Simulation summary

According to ωB97M-V without VV10//ωB97X-D3(BJ), gaseous W(vtms)(CO)4 (name: tetracarbonyl(vinyltrimethylsilane)tungsten) (remark: not checked against measurements) has a mean static electronic polarizability of 29.2 Å³. At the PBEsol on r2SCAN+rVV10 geometries level, nitrogen substituted on the oxygen site at the 180° domain wall on (010) in ferroelectric Pca2_1 HfO₂ (with the tetragonal pattern kept and the polar layers in register, at -2% biaxial strain across the polar axis, charge -1, defect at (0.25, 0.75, 0.25) of the non-polar parent's cell, 3-fold O site, one defect per 52 Å² of wall, wall moving with oxygen staying in its cation tetrahedron) (remark: not checked against measurements) shows a barrier for the same area of wall without the defect of 0.131 eV. According to LAK on r2SCAN geometries, an O atom (bonded to 2 In and 1 Zn; 2.79 Å from the defect) at an O vacancy holding two H (charge 0; as two H on metals; the missing O was bonded to 3 In; nearest metals In at 1.9 Å, In at 2.3 Å, In at 2.4 Å, Zn at 3.2 Å and Zn at 3.3 Å) in amorphous In-Zn mixed oxide with a molar In-to-Zn ratio of 1:1 (remark: such values missed their lab check; a learned potential made the glass; includes a lasting rearrangement of the glass) has a quadrupole coupling C_Q of ¹⁷O of 4.93 MHz. At the HSE06 level, the point defect Os(Hf) in monoclinic HfO₂ (charge +2, spin 1, about C1 symmetry, nucleus: O with 1 Os at 1.88 Å and 2 Hf at 2.22 to 2.26 Å, 1.88 Å from the atom with the most spin) shows a net p spin on the atom (in its PAW sphere) of 0.107 electrons. According to r2SCAN, the point defect Be(N) in N₆Ta₅ in P6₃/mcm has a Bader charge of Be of 1.19 e, a magnetic moment of Be of 0 μB, a relaxation volume of 0.4 Å³ and a shortest Be-N distance of 1.80 Å. According to r2SCAN on r2SCAN+rVV10 geometries, a C atom (bonded to H and 2 C; one of 5 alike) of intact adsorbed aniline on hydroxylated α-Al₂O₃(0001) substrate with 5.1 × 10¹⁴ terminal and 5.1 × 10¹⁴ bridging OH groups per cm² (surface concentration Γ = 0.73 nm⁻²) (remark: at best metastable, as a reacted form is lower; a bond of the surface opens) has a Bader charge of C (ground state) of -0.11 e, a Bader charge of C (with the core hole, counting its charge) of -1.23 e, an adsorbate's gain of Bader electrons with the core hole (which overstates the charge transfer) of 0.09 and a range of the initial-state C 1s shifts over the like atoms (highest less lowest) of 0.18 eV. At the r2SCAN+rVV10 level, the reaction Si-H + NH3 → Si-NH2 + H2 of one molecule with one Si-H bond in amorphous hydrogenated silicon-rich nitride (SiN:H) with 13 atomic percent hydrogen (simulation cell Si₅₂N₅₆H₁₆) (local environment of one 1.48 Å bond selected for an energetically low transition state: target Si linked to 1 H and 3 N, outgoing H to 1 Si) (remark: barely checked against measurements; the glass is a bond-switching model; other bonds change too; probably about 0.2 eV too low, to judge by coupled cluster on molecules; includes the molecule's move from another atom, where it may react more easily; a higher saddle may lie on the way) shows an activation barrier (from the molecule's lowest state beside the bond) of 1.37 eV. According to RPBE//r2SCAN+rVV10, the reaction SiH2Cl2(g) → SiHCl2* + H* (dissociative adsorption) at neighbouring atoms of two dimers in one row (bare Si and bare Si) on clean Si(001)-2×1 (2.36 nm² cell) (remark: r2SCAN+rVV10 missed its lab check on barriers; the path was followed in a higher electronic state) has an activation barrier (from the adsorbed state) of 0.17 eV. According to r2SCAN with semicore states, an In atom (bonded to 6 O at 2.07 to 2.28 Å) in amorphous 2:1:2 indium-gallium-zinc oxide (pristine, quenched model 7) (remark: such values missed their lab check, which had only other elements; a learned potential made the glass) has a quadrupole coupling C_Q of ¹¹⁵In of -190 MHz. At the LAK + defect scattering theory level, the V(Al)-Oᵢ associate in AlCu₃ in Pmmn (with b the longer of the a and b axes) (remark: not checked against measurements; only metastable, as the same atoms are lower as a pair) shows a residual resistivity in the dilute limit (averaged over directions) of 15.9 μΩ cm per at.%. According to ωB97X-D3(BJ), the gas-phase ligand exchange Ir(CH2CHCH2)(CO)3 + SiH3N(CH3)2 → Ir(N(CH3)2)(CO)3 + SiH3CH2CHCH2 has a reaction entropy at 298 K and 1 bar of 16.5 J/(mol K) and a zero-point contribution to the reaction enthalpy of -2.1 kJ/mol. According to PBEsol ΔSCF on r2SCAN+rVV10 geometries, a C atom (in C2H5; bonded to 2 H and C, and to 2 W of the surface) of the adsorbed product of the step ZnEt2 → ZnEt* + Et* on O-covered W(110) (0.50 ML, threefold sites, 2×1) (surface concentration Γ = 0.88 nm⁻²) (remark: not checked against measurements; the product may have lower forms) has a core-level C 1s binding-energy shift (relative to C bonded to 3 H and C in gaseous ZnEt2, after adding the adsorbate-free surface's work function) of -1.40 eV. According to r2SCAN, the F-43m GaP host with cadmium incorporated at 3.12% of the gallium lattice positions (7.7×10²⁰ cm⁻³) (neutral dopants on a regular lattice, r2SCAN cell of the dopant-free crystal) (remark: not checked against measurements) has a mean linear lattice strain if the cell were freed of 0.220 %, a linear lattice strain per dopant density of 2.85 Å³ and a calculated change in the band gap from the dopants' lattice strain alone of 0.011 eV. According to LAK ΔSCF on r2SCAN geometries, an In atom (with a share of the trapped electrons; neighbours O at 2.23, 2.31 and 2.32 Å; nearest metal Zn at 3.07 Å; 4.09 Å from the defect) at interstitial H (charge -1; as a hydroxyl; nearest metals Zn at 2.3 Å, In at 2.5 Å, Zn at 2.6 Å, In at 2.8 Å and In at 2.8 Å) in amorphous 2:1:3 indium-gallium-zinc oxide (remark: not checked against measurements; a learned potential made the glass; it may ionize in a larger cell; metals trap two of the electrons, and in HSE06 such forms are almost never as stable as charge +1; without the cell's charged background, about 0.2 eV higher per unit of positive charge) has a core-level In 3d binding-energy shift (relative to its element's mean in the defect-free film) of -0.70 eV. According to rev-vdW-DF2, cyclo-C(CCH₃)CHCHCHCH/CoSi₂(110) (Co/Si termination) (remark: the surface itself rearranges) has a shortest bond from adsorbate C to surface Si of 1.93 Å, a shortest bond from adsorbate C to surface Co of 2.16 Å and a longest C-C bond length within the adsorbate of 1.53 Å. According to r2SCAN, an O atom (bonded to 3 Ga; 2.85 Å from the defect) at interstitial H (charge -1; as H on metal; nearest metals Ga at 1.5 Å, Ga at 2.6 Å, Ga at 2.6 Å, In at 2.9 Å and Zn at 3.2 Å) in amorphous 1:4:1 indium-gallium-zinc oxide (remark: such values missed their lab check; a learned potential made the glass; usually not the lowest form at this charge; includes a lasting rearrangement of the glass; the sign means little, as η is near 1) has a quadrupole coupling C_Q of ¹⁷O of 4.85 MHz and a field-gradient asymmetry η of 0.91. According to LAK on r2SCAN geometries, an O atom (bonded to 3 In and 1 Zn; 3.01 Å from the defect) at an O vacancy (charge +2; the missing O was bonded to 2 In and 2 Zn; nearest metals Zn at 2.2 Å, In at 2.3 Å, In at 2.5 Å, Zn at 2.5 Å and In at 3.4 Å) in amorphous In-Ga-Zn oxide (In:Ga:Zn = 10:1:1) (remark: such values missed their lab check; a learned potential made the glass) has a quadrupole coupling C_Q of ¹⁷O of 2.49 MHz. At the BEEF-vdW on rev-vdW-DF2 geometries level, an ordered monolayer of the phosphonic acid C8H19O3P (R-PO(OH)2 → RPO3H* + H*, R = octyl, H* on a surface anion) on bare (110) surface of RuO₂ (remark: this kind of calculation missed its lab check; r2SCAN+rVV10's magnetism here may be an artefact; at one density or more, not every molecule is bonded to the surface; at one density or more, protons moved, so the layer isn't quite the equation's product; at one density or more, without spin, though the layer may be magnetic) shows a packing density with the lowest energy per molecule (out of 2.55, 3.4 and 5.1) of 2.55 molecules/nm². At the transition-state theory on PBEsol level, a single Fe adatom at a B step (with a triangular microfacet) of Pt(111) (remark: the same calculation in r2SCAN+rVV10 missed its lab check on barriers; the prefactor is assumed, and may be tenfold off) shows a rate per path of descending the step by exchange (25 °C) of 110000 s⁻¹, a rate per path of descending the step by exchange (100 °C) of 3.5e+06 s⁻¹, a rate per path of descending the step by exchange (250 °C) of 1.8e+08 s⁻¹ and a rate per path of descending the step by exchange (400 °C) of 1.6e+09 s⁻¹. At the HSE06-D3(BJ)//r2SCAN+rVV10 level, the ligand transfer F* + Si(CH3)3(NMe2) → NMe2* + SiF(CH3)3, which hands NMe2 to a top Zr atom (originally bonded to 5 F and 3 O) on F-terminated m-ZrO₂(1̄11) (18.0 F nm⁻²) (cell area 1.33 nm²) (remark: not checked against measurements; the starting site has a lower form; the surface is metastable, as it has a lower form) shows an adsorption energy before reaction (negative if bound) of -0.69 eV, a reaction energy (from the separated reactants to the separated products) of -0.12 eV, a reaction energy (from the separated reactants to the adsorbed products, before desorption) of -0.49 eV, a desorption energy of the gaseous product of 0.37 eV and a reaction energy (from the separated reactants to the separated products, in the surface's lowest form found) of -0.21 eV. At the r2SCAN molecular dynamics level, the recoil ejection of Si(OH) from the surface of rearranged form of amorphous SiO2 with OH (kick along the outward normal to the group Si(OH) as a whole, which has 3 Si-O bonds to the surface and whose Si lies 1.69 Å below the highest atom, 1.45 nm² cell at 0 K) (remark: not checked against measurements; a weaker kick sends it skimming sideways, and might free it in the end; a learned potential made the glass; the threshold for a recoil of one of its atoms alone could be quite different) shows a threshold recoil energy of 25.0 eV and a ratio of the threshold recoil energy to the frozen-atom removal energy of 1.60. At the LAK + Landauer transport level, the fcc Rh Σ3(112)[11̄0] symmetric tilt GB with Mo solute (replacing Rh, 1.41 solute atoms per nm²) (remark: the same calculation in r2SCAN missed its lab check on pure metals' clean boundaries; the solute hardly binds there; the solute's site lies off the boundary plane; may not be converged) shows a specific resistance added to the clean boundary's of 0.041 fΩ m², a specific resistance of 0.388 fΩ m², a mean electron reflection probability of 47.5 % and a Landauer conductance per area of 1.225 ×10¹⁵ S/m². According to r2SCAN ΔSCF on HSE06 geometries, an added O atom (bonded to 2 Si at 1.58 to 1.78 Å with an angle of 127°; 3.3 Å into the amorphous Si4O5N2 from the interface) at a Si dangling bond (backed by two N and one O) with added O (charge -1; 2.7 Å into the amorphous Si4O5N2 from the interface) in a stack of Si4O5N2 on Si(001) (remark: atoms' shifts narrowly missed their lab check; one small model of the interface) has a core-level O 1s binding-energy shift (relative to the mean line inside the amorphous Si4O5N2 without the defect) of -2.31 eV. At the HISS level, tungsten on the indium site near the interface of a-HfO₂ on a-In₃GaZn₂O₈ (0.7 Å into the amorphous In3GaZn2O8 from interface 2, at a site bonded to 6 O, Fermi level at the VBM of amorphous In3GaZn2O8, against bcc W and tetragonal In) (remark: one site in one model; includes a wider rearrangement of the stack; not converged with the cell's size; a hybrid's energy for a metal is a doubtful reference; not checked against measurements) shows a formation energy (charge +3) of -10.38 eV. According to r2SCAN+rVV10, one CO2 molecule in amorphous-phase GeS₂ (remark: not checked against measurements; a learned potential made the glass; in some cells a structure isn't fully relaxed) has a solution energy at the lowest site (from the free gas, negative if bound, median over 5 cells) of -0.40 eV and a solution energy at the lowest site with zero-point energy (from the free gas, negative if bound, median over 5 cells) of -0.38 eV. According to ωB97M-V/SMD//B3LYP-D4, the aqueous cleavage of the Ge-O bond of Ge(GeH3)3-OGeH3 (a cluster model of germanium's native oxide) by H3PO4 (3 further explicit waters, etchant at 1 mol/L, associative path) (remark: this method missed its lab check) has an electronic energy of the reactant complex relative to the separated reactants of -61.2 kJ/mol, an electronic energy of the first transition state relative to the separated reactants (Ge-O forms) of -16.0 kJ/mol, an electronic energy of the intermediate relative to the separated reactants (adduct) of -44.0 kJ/mol and an electronic energy of the product complex relative to the separated reactants of -68.3 kJ/mol. At the HSE06 level, the Ti(Al)-Ge(Al) associate in wurtzite AlN in P6₃mc (charge +1, spin 1/2, about Cs symmetry, nucleus: Ti with 4 N at 1.95 to 2.11 Å, part of the defect and with the most spin) shows a net spin on the atom (in its Voronoi cell) of 0.870 electrons, a net s spin on the atom (in its PAW sphere) of 0.007 electrons, a net p spin on the atom (in its PAW sphere) of 0.007 electrons and a net d spin on the atom (in its PAW sphere) of 0.816 electrons. At the optB88-vdW//rev-vdW-DF2 level, the reaction AlH2(acac)* → AlH(acac)* + H* on Al-terminated Ni2Al3(10-11) (acac: acetylacetonate) (remark: the same calculation in rev-vdW-DF2 missed its lab check) shows an energy of the transition state relative to the gas-phase reactant of -2.69 eV. At the r2SCAN level, an O atom (bonded to 3 In and 1 Zn; 2.82 Å from the defect) at interstitial H (charge +1; as a hydroxyl; nearest metals Zn at 2.3 Å, Zn at 2.4 Å, In at 2.5 Å, Zn at 2.5 Å and Zn at 2.6 Å) in amorphous In-Zn oxide (In:Zn = 1:2) (remark: not checked against measurements; a learned potential made the glass; without the cell's charged background, about 0.2 eV higher per unit of positive charge; with the core hole its sign may differ) shows an initial-state O 1s binding-energy shift (relative to its element's mean in the defect-free film) of 0.05 eV and an initial-state O 1s binding-energy shift (relative to the same atom without the defect) of 0.00 eV. According to rev-vdW-DF2, RuF5 adsorbed on Al-terminated RuAl(100) precovered with 22.3 Ru per nm² (1.07 nm² cell) (remark: the layer rearranges into a lower form than its reference; an adsorbed state may be short-lived; it may split as it lands; the layer has a lower arrangement that the search missed; the layer is metastable) has a shortest bond from adsorbate Ru to surface Ru of 2.79 Å, a shortest bond from adsorbate F to surface Ru of 2.01 Å and a longest Ru-F bond length within the adsorbate of 2.05 Å. At the LAK on r2SCAN geometries level, an O atom (bonded to 2 Ga and 1 Zn at 1.86 to 2.09 Å) in amorphous Ga-Zn mixed oxide with a molar Ga-to-Zn ratio of 2:1 (pristine, quenched model 3) (remark: such values missed their lab check; a learned potential made the glass) shows a quadrupole coupling C_Q of ¹⁷O of 4.66 MHz. At the DD-r2SCAN level, Tc on Mg's site in MgO in Fm-3m (net spin 2 μB at charge +1 and 1 μB at charge 0) shows a mass-weighted displacement ΔQ between the charge states (+1/0) of 1.09 amu^½ Å and a largest displacement of an atom between the charge states (+1/0) of 0.11 Å.